{"compound": "Ag7Zn3", "space_group": "C2/m, No. 12", "system": "-2% biaxial strain in the (001) plane", "method": "PET-OMAD-S (machine-learned potential)", "strain energy [meV atom⁻¹]": 3.937, "average in-plane stress (σ_xx + σ_yy)/2 (tensile > 0) [GPa]": -2.003}
{"compound": "CaMgSb2", "space_group": "I4/mmm", "method": "SG4", "calculated E_g [eV]": 0.0}
{"compound": "Sr2HgGe", "space_group": "P4/mmm", "system": "P4/mmm order with 33% unlike pairs", "method": "PET-OMAD-S (machine-learned potential)", "mean atomic volume [Å3/atom]": 29}
{"compound": "Ta2CrCo", "space_group": "P4/mmm, No. 123", "method": "PET-OMat-S (machine-learned potential)", "bulk modulus B [GPa]": 211}
{"compound": "LuOBr", "space_group": "Pmmn, No. 59", "method": "rVV10", "arithmetic mean of the Voigt and Reuss shear moduli [GPa]": 20.86, "isotropic Young's modulus in the Voigt–Reuss–Hill (VRH) scheme [GPa]": 52.51, "ν_VRH": 0.259}
{"compound": "Pd2Pt13", "space_group": "P-1, No. 2", "method": "PET-OMat-S (machine-learned potential)", "mean atomic volume [Å3/atom]": 16}
{"compound": "PuPd", "space_group": "Pnma, No. 62", "method": "r²SCAN", "net spin moment [μB per atom]": 2.8}
{"compound": "Cr2Rh3Cu", "space_group": "P4/mmm, No. 123", "method": "SevenNet-0 (machine-learned potential)", "lowest optical phonon frequency at Γ (imaginary shown as negative) [1/cm]": 80.90}